First-principles data

Crystal	Symmetry	Functional	Crystallographic density Dx [g cm⁻³]	Decomposition energy ΔEd (compound minus competing phases) [meV per atom]	Crystal binding energy relative to isolated atoms [eV per atom]	DOS at EF [per eV per atom]
Mg2IrH6	Fm-3m	r²SCAN	5.67	111	3.02	0.27